Calculated properties

Crystal, Symmetry, Theory, Strain at the best match to Fe(001) that keeps its symmetry [%], Smallest cell that fits Fe(001) within 2% [Å²], Strain at the best simple match to Fe(001) that keeps its symmetry [%], Strain at the best simple match to Fe(001) [%]
BaLaFe2O5, P4/mmm, r²SCAN, 1.1, 33, 1.1, 1.1
NdMnAsO, P4/nmm, r²SCAN, 0.4, 16, 0.4, 0.4